{"formula": "Ba3ThSe7", "sg": "Imm2", "xc": "HSE06 hybrid DFT", "calculated smallest direct gap [eV]": 1.78}